Relaxed structures from a DFT study of In on P's site near the interface of Al2O3 on In-terminated InP(001)

They can include metastable forms and reference structures, such as a clean host or a free molecule. Learned potentials proposed many of the starting structures, and made any amorphous part.

A periodic cell (Al58H2In57O98P47, charge +4), relaxed in r2SCAN:
262
Lattice="11.8136 0 0 0 11.8136 0 0.3338 0.4991 31.6408" pbc="T T T"
In 0.486 0.123 0.009
In 6.515 5.731 0.002
O 7.521 10.643 0.044
In 2.685 3.233 0.091
In 11.483 6.073 0.127
In 5.828 11.793 0.361
In 8.82 9.139 0.567
In 2.852 9.031 0.948
P 9.936 4.489 1.421
P 4.51 4.679 1.403
P 7.315 1.696 1.549
P 7.309 7.469 1.748
P 10.555 10.698 1.658
P 1.546 1.686 1.805
P 1.309 7.27 1.839
P 4.426 10.585 2.061
In 11.354 2.877 2.599
In 3.401 6.334 2.887
In 8.854 0.179 2.981
In 5.9 3.255 3.025
In 8.819 5.997 3.149
In 11.778 9.074 3.172
In 5.977 8.993 3.301
In 2.876 0.256 3.415
P 4.533 1.735 4.637
P 10.281 7.561 4.604
P 7.483 10.568 4.635
P 10.347 1.728 4.712
P 7.337 4.596 4.664
P 1.45 10.462 4.732
P 4.441 7.572 4.794
In 0.429 3.555 5.627
In 5.977 0.187 6.148
In 8.738 3.136 6.186
In 5.972 6.082 6.205
In 2.945 9.074 6.233
In 8.876 9.076 6.169
In 11.783 11.905 6.184
In 11.584 6.433 6.406
In 3.327 2.94 6.453
P 1.463 1.665 7.638
P 10.335 4.586 7.645
P 7.417 7.601 7.645
P 4.47 10.553 7.624
P 7.387 1.641 7.696
P 4.501 4.684 7.747
P 1.52 7.595 7.731
P 10.327 10.51 7.692
In 3.036 0.148 9.219
In 8.881 0.189 9.205
In 5.972 3.142 9.233
In 2.966 6.093 9.242
In 8.863 6.177 9.213
In 5.93 9.076 9.159
In 11.81 9.079 9.227
In 11.837 3.154 9.257
P 4.452 1.687 10.644
P 10.371 1.656 10.649
P 7.464 4.639 10.63
P 4.48 7.575 10.614
P 1.493 10.547 10.637
P 7.4 10.527 10.63
P 1.49 4.64 10.669
P 10.381 7.57 10.681
In 5.976 0.224 12.146
In 5.999 6.138 12.129
In 2.961 9.014 12.093
In 11.848 0.195 12.191
In 2.969 3.157 12.154
In 8.946 3.187 12.157
In 11.849 6.091 12.225
In 8.863 9.065 12.156
P 4.533 4.618 13.526
P 4.457 10.492 13.472
P 1.483 1.726 13.614
P 7.457 1.731 13.568
P 1.503 7.615 13.639
P 7.442 7.573 13.643
P 10.311 10.554 13.594
P 10.394 4.611 13.683
In 3.014 11.978 14.93
In 3.111 6.129 14.98
In 5.968 9.158 15.038
In 8.944 0.326 15.138
In 5.969 3.167 15.094
In 11.65 8.98 15.116
In 11.716 3.028 15.247
In 8.957 6.124 15.196
P 1.364 10.654 16.34
P 4.752 1.316 16.383
P 1.824 4.408 16.358
P 4.567 7.581 16.528
P 7.327 10.724 16.488
P 7.474 4.548 16.631
P 10.514 7.416 16.744
P 10.502 1.453 16.789
In 2.887 9.107 17.565
In 8.887 9.102 17.592
In 3.168 2.654 17.663
In 6.406 6.429 17.93
In 8.94 2.918 18.142
In 1.537 5.732 18.372
O 1.423 7.782 18.384
In 6.125 0.291 18.464
O 7.315 8.112 18.628
In 0.96 11.766 18.611
O 1.568 1.942 18.85
O 4.429 3.352 19.146
O 7.777 1.408 19.173
O 2.653 10.429 19.193
H 9.568 4.033 19.302
O 8.554 10.276 19.407
O 4.369 0.751 19.748
O 3.302 5.994 19.66
O 5.588 10.25 19.798
O 0.737 4.612 19.944
O 6.011 5.9 19.949
Al 0.81 8.37 19.888
Al 7.096 9.312 19.921
Al 4.599 4.841 19.985
O 11.124 9.258 19.96
Al 1.121 2.893 20.265
Al 3.966 10.92 20.295
O 11.589 11.683 20.292
Al 10.009 10.728 20.364
Al 4.391 2.27 20.759
O 11.798 7.109 20.878
Al 7.941 1.463 20.972
O 11.396 2.49 21.009
O 2.255 8.399 20.977
O 6.24 2.23 21.162
O 2.598 2.953 21.243
Al 3.074 6.879 21.165
O 9.512 0.527 21.356
Al 0.433 5.535 21.412
O 7.113 8.295 21.425
Al 6.186 6.756 21.523
O 4.737 4.077 21.578
Al 10.794 8.464 21.645
O 8.505 3.115 21.716
O 9.469 9.738 21.772
Al 11.339 0.836 21.855
O 3.161 10.711 21.95
Al 10.232 3.301 22.113
Al 6.707 3.721 22.141
O 2.113 5.698 22.126
O 4.526 6.961 22.12
O 7.277 11.997 22.168
O 4.258 1.215 22.36
O 10.87 4.952 22.361
Al 2.12 9.336 22.526
O 1.211 0.948 22.573
Al 3.055 4.107 22.585
O 6.909 5.498 22.554
O 0.296 9.204 22.639
O 9.726 7.47 22.683
Al 5.934 1.134 22.826
Al 8.334 8.676 22.768
Al 2.831 0.362 23.002
Al 8.905 11.54 23.037
O 10.787 11.579 23.332
O 10.932 2.367 23.452
O 6.475 2.748 23.608
Al 10.2 6.07 23.62
O 1.563 3.789 23.738
O 2.827 8.153 23.703
O 4.113 4.801 23.859
Al 3.76 6.61 23.942
Al 1 2.104 23.951
O 8.444 10.059 23.977
Al 11.775 10.328 23.994
O 7.518 7.77 24.117
O 8.745 1.161 24.207
Al 7.221 6.053 24.247
O 1.79 10.414 24.211
O 2.75 1.31 24.538
O 8.909 5.239 24.453
O 6.071 0.517 24.612
O 11.677 6.429 24.55
Al 1.129 5.161 24.833
Al 7.259 1.81 24.855
O 5.245 6.847 24.886
Al 10.243 1.651 25.078
Al 2.387 9.023 25.187
O 12.028 1.5 25.418
Al 5.003 4.693 25.376
O 6.755 4.821 25.439
O 2.561 6.015 25.354
Al 8.134 9.005 25.378
O 10.976 9.605 25.389
O 6.329 9.641 25.683
O 9.426 7.645 25.793
Al 8.474 4.161 25.886
Al 11.359 7.822 25.857
Al 3.658 1.507 26.032
O 10.143 3.329 25.99
Al 5.402 8.199 26.036
O 4.546 3.093 26.13
Al 6.016 11.323 26.054
O 7.752 2.547 26.349
O 3.726 8.797 26.3
O 1.006 4.341 26.43
O 1.245 8.381 26.351
O 9.7 0.5 26.557
O 4.521 11.926 26.765
Al 10.271 10.534 26.857
Al 0.749 1.002 26.968
O 4.452 5.447 27.021
O 8.606 9.746 26.988
Al 2.594 5.159 27.084
Al 11.402 3.588 27.2
O 11.134 6.545 27.156
Al 9.382 6.645 27.228
O 12.061 11.199 27.195
O 2.36 1.532 27.288
O 6.572 7.569 27.307
O 8.64 5.076 27.423
O 6.875 12.115 27.439
Al 8.364 1.301 27.646
Al 2.631 8.159 27.701
Al 4.744 3.767 27.872
O 11.529 1.994 28.055
O 1.983 6.496 28.084
Al 5.513 6.436 28.281
Al 7.826 8.796 28.334
O 10.903 9.345 28.343
O 3.004 3.89 28.38
Al 5.312 0.539 28.496
Al 0.332 6.132 28.496
O 4.22 7.751 28.532
O 4.824 2.216 28.623
O 6.09 4.732 28.627
O 8.938 7.419 28.709
Al 0.471 10.319 28.674
Al 7.796 4.404 28.845
O 11.632 4.444 28.786
O 2.073 9.573 28.812
Al 3.017 2.012 28.905
O 8.43 2.766 28.971
O 6.472 9.765 29.028
O 9.082 12.152 29.112
Al 10.675 1.052 29.337
O 3.641 12.046 29.33
Al 5.268 8.644 29.65
Al 10.195 8.328 29.678
O 11.626 7.109 29.782
O 11.829 11.618 29.837
O 8.779 9.538 29.88
Al 3.035 10.573 29.948
Al 7.771 11.053 29.875
O 6.095 7.118 29.973
O 6.342 12.205 29.968
Al 0.459 3.445 30.111
O 1.722 2.186 30.158
O 8.079 4.919 30.55
O 10.88 2.333 30.654
O 4.216 9.49 30.726
H 4.315 2.871 30.939
In 8.927 3.09 31.157
O 1.178 4.661 31.199
O 2.095 10.832 31.416
O 10.444 8.245 31.483

A periodic cell (Al58H2In57O98P47, charge +4), relaxed in r2SCAN:
262
Lattice="11.8136 0 0 0 11.8136 0 0.3338 0.4991 31.6408" pbc="T T T"
H 4.21 1.603 0.003
O 7.282 10.575 0.048
In 0.256 0.006 0.065
In 2.612 2.975 0.145
In 5.686 0.243 0.179
In 9.017 2.92 0.167
In 11.577 6.113 0.171
In 8.603 9.062 0.503
In 2.879 9.123 0.981
P 4.644 4.352 1.134
P 7.402 1.591 1.61
P 10.188 4.636 1.735
P 6.993 7.307 1.733
P 10.393 10.525 1.66
P 1.387 1.56 1.854
P 1.496 7.22 1.889
P 4.465 10.696 2.025
In 4.491 6.504 2.345
In 11.409 2.851 2.963
In 8.886 0.134 3.109
In 5.954 3.096 3.051
In 11.758 9.027 3.154
In 8.67 6.035 3.251
In 2.851 0.221 3.433
In 5.902 9.195 3.414
In 1.922 6.004 4.28
P 10.244 7.555 4.633
P 4.441 1.76 4.67
P 7.253 4.554 4.714
P 4.315 7.481 4.725
P 1.373 10.463 4.74
P 10.22 1.628 4.769
P 7.478 10.579 4.764
In 5.912 0.236 6.207
In 11.761 0.172 6.215
In 8.757 3.135 6.22
In 5.905 6.084 6.237
In 2.847 9.123 6.285
In 8.883 9.062 6.263
In 11.56 6.274 6.399
In 3.189 2.993 6.466
P 4.435 10.543 7.649
P 1.435 1.679 7.66
P 7.349 1.673 7.729
P 10.281 4.576 7.686
P 1.44 7.59 7.731
P 7.37 7.589 7.668
P 10.324 10.543 7.721
P 4.434 4.696 7.765
In 2.957 0.201 9.194
In 8.849 0.205 9.225
In 11.812 3.16 9.223
In 8.842 6.135 9.204
In 5.904 9.073 9.192
In 5.926 3.167 9.258
In 2.918 6.126 9.264
In 11.777 9.104 9.257
P 4.415 1.692 10.648
P 10.346 1.676 10.659
P 1.439 4.657 10.671
P 7.399 4.668 10.667
P 4.443 7.591 10.65
P 10.337 7.577 10.667
P 7.377 10.536 10.653
P 1.466 10.575 10.657
In 5.945 0.25 12.147
In 2.945 3.191 12.139
In 8.906 3.201 12.147
In 2.937 9.059 12.115
In 11.813 0.221 12.212
In 5.94 6.15 12.195
In 11.808 6.129 12.219
In 8.859 9.067 12.159
P 4.435 10.537 13.493
P 1.461 1.77 13.608
P 7.426 1.754 13.579
P 4.443 4.644 13.589
P 1.48 7.634 13.636
P 10.308 10.538 13.629
P 10.361 4.63 13.666
P 7.459 7.577 13.663
In 3.009 0.249 14.938
In 5.972 9.18 15.005
In 8.896 0.302 15.104
In 5.916 3.179 15.102
In 2.978 6.121 15.076
In 11.82 3.189 15.226
In 8.92 6.07 15.215
In 11.74 9.033 15.157
P 4.592 7.588 16.444
P 1.393 10.738 16.375
P 4.624 1.465 16.454
P 7.271 10.769 16.487
P 1.548 4.704 16.604
P 10.396 1.637 16.681
P 7.398 4.574 16.656
P 10.468 7.449 16.754
In 2.961 9.125 17.464
In 8.816 9.132 17.582
In 3.041 2.94 17.661
In 6.312 6.456 17.976
In 0.341 0.421 18.212
In 8.839 2.999 18.188
O 1.466 7.966 18.359
In 6.041 0.354 18.485
In 0.455 6.18 18.473
O 7.271 8.136 18.618
O 1.499 2.039 18.78
O 7.786 1.4 19.144
O 4.439 3.33 19.141
H 9.623 4.111 19.255
O 2.635 10.172 19.301
O 8.599 10.255 19.389
O 4.288 0.698 19.738
O 3.387 6.022 19.653
Al 1.274 9.008 19.752
O 5.603 10.268 19.814
O 0.707 4.62 19.907
Al 7.109 9.32 19.944
Al 4.59 4.836 19.985
O 6.073 5.83 19.972
O 11.371 9.348 19.988
O 11.531 11.789 20.128
Al 1.102 2.933 20.236
Al 10.078 10.677 20.345
Al 3.94 10.862 20.313
O 11.723 6.972 20.643
Al 4.355 2.247 20.727
Al 7.956 1.422 20.956
O 11.382 2.486 20.985
O 6.235 2.174 21.111
Al 3.083 6.837 21.126
O 2.249 8.349 21.095
O 2.579 2.956 21.223
O 9.514 0.468 21.355
Al 0.456 5.52 21.393
O 7.141 8.258 21.41
Al 6.191 6.732 21.533
Al 10.936 8.361 21.511
O 4.749 4.029 21.572
O 8.514 3.079 21.674
O 9.548 9.594 21.663
Al 11.341 0.827 21.809
O 3.154 10.67 21.981
Al 10.239 3.285 22.11
Al 6.677 3.689 22.091
O 2.118 5.678 22.134
O 4.532 6.948 22.141
O 7.284 11.958 22.14
O 4.248 1.198 22.319
O 10.934 4.903 22.389
O 1.207 0.923 22.537
O 6.926 5.453 22.535
Al 3.059 4.092 22.583
Al 2.138 9.279 22.619
O 9.834 7.405 22.654
Al 8.441 8.592 22.71
O 0.319 9.09 22.679
Al 5.928 1.103 22.766
Al 8.917 11.517 23.024
Al 2.827 12.166 22.965
O 10.806 11.508 23.274
O 10.938 2.312 23.428
O 6.482 2.709 23.554
Al 10.277 6.031 23.627
O 1.587 3.751 23.767
O 4.135 4.789 23.847
O 2.864 8.13 23.795
Al 1.002 2.065 23.937
Al 3.794 6.595 23.922
O 8.504 9.991 23.913
Al 11.754 10.249 23.985
O 7.57 7.704 24.066
O 8.756 1.114 24.194
Al 7.328 5.982 24.2
O 1.767 10.368 24.242
O 8.972 5.166 24.417
O 6.059 0.478 24.538
O 2.751 1.297 24.498
O 11.727 6.381 24.603
Al 7.251 1.771 24.801
Al 1.179 5.111 24.881
O 5.228 6.809 24.942
Al 10.266 1.615 25.058
Al 2.399 9.022 25.252
Al 8.162 8.951 25.33
O 12.041 1.442 25.406
Al 5.029 4.75 25.377
O 6.801 4.811 25.423
O 2.624 5.943 25.42
O 10.989 9.561 25.423
O 6.338 9.593 25.631
O 9.443 7.575 25.78
Al 8.514 4.105 25.857
Al 11.39 7.782 25.872
Al 3.646 1.531 25.986
O 10.183 3.284 25.963
Al 5.979 11.277 25.962
O 4.565 3.108 26.122
Al 5.397 8.175 26.06
O 7.754 2.502 26.291
O 1.267 8.342 26.398
O 3.742 8.825 26.369
O 9.736 0.444 26.514
O 1.021 4.325 26.488
O 4.499 11.927 26.695
Al 10.285 10.495 26.891
Al 0.723 1.002 26.993
O 8.618 9.685 26.966
Al 2.635 5.145 27.135
O 4.545 5.425 27.095
Al 11.383 3.609 27.23
Al 9.398 6.604 27.234
O 11.153 6.567 27.218
O 12.064 11.188 27.235
O 2.353 1.549 27.259
O 6.607 7.547 27.306
O 6.854 12.064 27.319
O 8.735 4.996 27.411
Al 8.381 1.172 27.536
Al 2.635 8.157 27.755
Al 4.837 3.741 27.867
O 11.567 2.036 28.104
O 2.013 6.48 28.144
Al 5.61 6.378 28.287
Al 7.814 8.75 28.299
Al 5.305 0.505 28.397
O 3.086 3.88 28.401
O 10.872 9.367 28.441
O 4.852 2.19 28.629
O 6.278 4.626 28.643
Al 0.355 6.164 28.552
O 4.25 7.713 28.553
O 8.846 2.57 28.724
O 8.937 7.381 28.714
Al 3.046 2.004 28.849
Al 8.016 4.134 28.81
O 11.644 4.48 28.831
Al 0.409 10.392 28.764
O 2.016 9.578 28.863
O 6.464 9.722 29.009
O 9.021 11.981 29.042
Al 10.401 1.279 29.314
O 3.631 12.021 29.274
Al 10.157 8.286 29.725
Al 5.267 8.616 29.666
O 11.679 7.176 29.848
O 11.686 11.767 29.836
O 6.345 12.201 29.843
O 8.724 9.466 29.948
Al 3.018 10.574 29.949
Al 7.704 11.004 29.87
O 6.133 7.079 29.961
Al 0.501 3.46 30.118
O 1.884 2.294 30.217
O 8.313 4.688 30.512
O 10.91 2.411 30.744
O 4.2 9.482 30.733
O 1.175 4.656 31.264
In 6.942 5.96 31.424
O 2.05 10.847 31.416
O 10.226 8.042 31.567

A periodic cell (Al58H2In57O98P47, charge +4), relaxed in r2SCAN:
262
Lattice="11.8136 0 0 0 11.8136 0 0.3338 0.4991 31.6408" pbc="T T T"
H 4.153 1.602 0.045
In 11.508 6.075 0.073
O 7.338 10.591 0.075
In 2.617 2.957 0.182
In 0.294 11.689 0.173
In 5.642 0.157 0.284
In 8.627 9.02 0.519
In 2.966 9.113 1.012
P 4.457 4.523 1.266
P 7.384 1.654 1.539
P 1.326 7.348 1.742
P 10.362 10.513 1.675
P 1.383 1.495 1.841
P 7.207 7.336 1.777
P 10.424 4.761 2.017
P 4.517 10.625 2.134
In 3.398 6.181 2.839
In 11.24 2.582 2.864
In 5.89 3.191 2.976
In 8.768 0.086 3.066
In 11.727 9.078 3.223
In 5.921 8.905 3.348
In 8.714 6.079 3.36
In 2.865 0.194 3.458
In 0.488 5.521 3.711
P 4.48 1.75 4.635
P 7.252 4.532 4.697
P 10.282 7.587 4.746
P 7.405 10.468 4.683
P 10.122 1.506 4.775
P 4.353 7.478 4.76
P 1.401 10.442 4.773
In 11.754 0.134 6.217
In 5.92 0.172 6.16
In 8.738 3.109 6.205
In 5.904 6.048 6.229
In 2.901 9.019 6.241
In 8.844 9.116 6.304
In 3.224 2.934 6.46
In 11.65 6.254 6.489
P 1.435 1.655 7.641
P 4.422 10.518 7.62
P 7.338 1.628 7.702
P 10.273 4.55 7.668
P 7.368 7.565 7.662
P 4.439 4.657 7.759
P 1.486 7.589 7.775
P 10.331 10.534 7.756
In 2.963 0.168 9.17
In 8.845 0.206 9.229
In 5.93 3.126 9.242
In 11.812 3.142 9.199
In 8.854 6.118 9.188
In 5.895 9.066 9.165
In 2.942 6.09 9.268
In 11.784 9.069 9.271
P 4.416 1.658 10.639
P 7.424 4.629 10.637
P 4.462 7.567 10.635
P 7.374 10.517 10.634
P 1.478 10.553 10.65
P 10.357 1.669 10.65
P 1.446 4.625 10.658
P 10.337 7.546 10.679
In 5.954 0.225 12.136
In 2.952 3.164 12.122
In 8.924 3.188 12.147
In 5.982 6.129 12.142
In 2.944 9.024 12.093
In 8.847 9.054 12.147
In 11.826 0.205 12.182
In 11.826 6.093 12.212
P 4.505 4.609 13.531
P 4.447 10.497 13.473
P 1.468 1.746 13.598
P 7.447 1.725 13.57
P 1.485 7.615 13.627
P 7.438 7.566 13.646
P 10.309 10.54 13.588
P 10.366 4.621 13.68
In 3.011 12.011 14.899
In 3.086 6.136 14.974
In 5.973 9.165 15.017
In 8.911 0.273 15.104
In 5.949 3.159 15.086
In 11.67 8.991 15.122
In 11.767 3.108 15.212
In 8.959 6.139 15.207
P 1.366 10.712 16.323
P 4.722 1.334 16.395
P 1.79 4.487 16.413
P 4.558 7.605 16.488
P 7.309 10.722 16.5
P 7.439 4.564 16.622
P 10.416 1.57 16.725
P 10.527 7.423 16.754
In 2.897 9.157 17.51
In 8.87 9.083 17.583
In 3.137 2.702 17.652
In 6.352 6.441 17.917
In 0.43 0.326 18.247
In 8.847 2.973 18.172
In 1.431 5.843 18.425
O 1.469 7.862 18.369
In 6.07 12.097 18.481
O 7.286 8.11 18.609
O 1.503 2.032 18.804
O 4.434 3.321 19.145
O 7.766 1.389 19.157
H 9.569 4.039 19.317
O 2.494 10.172 19.315
O 8.552 10.253 19.399
O 4.278 0.69 19.74
O 3.292 5.974 19.668
Al 1.114 8.745 19.843
O 5.54 10.227 19.777
O 6.003 5.885 19.939
Al 7.072 9.306 19.906
O 0.724 4.637 19.963
Al 4.59 4.821 19.978
O 11.251 9.336 19.954
O 11.523 11.779 20.142
Al 1.117 2.93 20.267
Al 10.031 10.703 20.326
Al 3.861 10.844 20.273
Al 4.373 2.237 20.739
O 11.968 7.188 20.817
Al 7.952 1.447 20.961
O 11.399 2.503 21.025
O 6.24 2.201 21.131
O 2.386 8.401 21.089
O 2.602 2.958 21.232
Al 3.103 6.851 21.18
O 9.514 0.515 21.351
Al 0.466 5.609 21.404
O 7.14 8.282 21.405
Al 6.209 6.744 21.513
O 4.756 4.061 21.573
Al 10.918 8.459 21.57
O 8.515 3.106 21.698
O 9.536 9.707 21.728
Al 11.349 0.82 21.776
O 3.162 10.732 21.981
Al 10.243 3.326 22.121
Al 6.704 3.709 22.108
O 4.56 6.93 22.141
O 2.147 5.689 22.162
O 7.293 11.99 22.166
O 10.909 4.977 22.341
O 4.264 1.244 22.354
O 1.204 0.958 22.549
O 6.948 5.481 22.529
Al 3.08 4.095 22.592
O 9.816 7.471 22.64
O 0.361 9.22 22.644
Al 2.185 9.332 22.602
Al 8.414 8.655 22.718
Al 5.942 1.128 22.801
Al 2.836 0.397 22.98
Al 8.939 11.538 23.018
O 10.823 11.582 23.284
O 10.925 2.433 23.497
O 6.502 2.739 23.578
Al 10.256 6.085 23.606
O 1.591 3.779 23.751
O 2.896 8.166 23.778
Al 0.975 2.113 23.927
O 4.148 4.788 23.865
Al 3.8 6.603 23.934
O 8.495 10.043 23.937
Al 11.807 10.34 23.983
O 7.578 7.752 24.078
O 8.778 1.125 24.228
Al 7.292 6.033 24.21
O 1.814 10.412 24.265
O 8.973 5.228 24.441
O 2.76 1.324 24.521
O 6.078 0.519 24.592
O 11.724 6.438 24.557
Al 7.282 1.802 24.823
Al 1.167 5.159 24.831
O 5.28 6.836 24.891
Al 10.26 1.67 25.093
Al 2.424 9.036 25.245
Al 8.169 9.002 25.337
O 12.04 1.466 25.4
Al 5.054 4.726 25.373
O 6.81 4.828 25.423
O 2.602 6.005 25.363
O 11.012 9.617 25.389
O 6.355 9.638 25.647
O 9.464 7.652 25.774
Al 8.514 4.159 25.881
Al 11.401 7.827 25.851
Al 3.696 1.535 25.99
O 10.177 3.322 26.042
Al 5.431 8.197 26.022
Al 6.034 11.321 26.027
O 4.606 3.109 26.131
O 7.786 2.54 26.311
O 1.034 4.355 26.438
O 1.274 8.389 26.397
O 3.767 8.794 26.36
O 9.738 0.502 26.609
O 4.549 11.956 26.746
Al 0.799 0.994 26.939
Al 10.298 10.524 26.855
O 4.509 5.47 27.027
O 8.623 9.747 26.964
Al 2.637 5.173 27.072
Al 11.454 3.595 27.225
O 11.158 6.557 27.16
Al 9.409 6.662 27.211
O 12.098 11.202 27.21
O 2.399 1.554 27.255
O 6.581 7.595 27.318
O 8.666 5.093 27.415
O 6.899 12.108 27.409
Al 8.374 1.292 27.626
Al 2.673 8.154 27.749
Al 4.791 3.788 27.866
O 11.624 1.995 28.069
O 2.022 6.49 28.094
O 3.052 3.907 28.343
Al 5.538 6.459 28.302
Al 7.823 8.815 28.309
O 10.902 9.37 28.353
Al 5.328 0.563 28.466
Al 0.366 6.146 28.49
O 4.241 7.74 28.612
O 4.849 2.25 28.665
O 6.123 4.761 28.665
O 8.944 7.437 28.688
Al 0.508 10.296 28.667
Al 7.834 4.439 28.84
O 11.662 4.46 28.812
O 2.106 9.566 28.845
Al 3.044 2.041 28.86
O 8.379 2.761 28.874
O 6.482 9.783 29.033
O 9.096 12.208 29.192
Al 10.745 1.023 29.306
O 3.65 12.054 29.306
Al 10.188 8.325 29.673
Al 5.305 8.654 29.697
O 11.691 7.183 29.753
O 11.89 11.602 29.846
O 8.787 9.565 29.886
Al 7.736 11.064 29.915
O 6.377 12.27 29.917
O 6.174 7.138 29.993
Al 3.052 10.594 29.974
O 1.88 2.34 30.205
Al 0.461 3.455 30.158
O 10.886 2.305 30.627
O 8.162 4.797 30.582
O 4.256 9.53 30.756
In 8.782 2.764 30.964
O 1.108 4.652 31.297
O 10.289 8.08 31.475
O 2.116 10.814 31.455
In 6.871 6.109 31.611
